Calculated properties

LDA gives Sn2Si4C3Ge3 (#25) (-2% biaxial strain in the (010) plane) an electronic DOS in a window of about ±0.4 eV centered on the Fermi energy of 0.078 states/eV per atom.
SCAN predicts that RuAl2 (I4/mmm) (-1.5% biaxial strain in the (100) plane) has a ΔE vs. the undeformed cell of 6.857 meV atom⁻¹ and an average of the two in-plane principal stresses (tension taken as positive) of -5.646 GPa.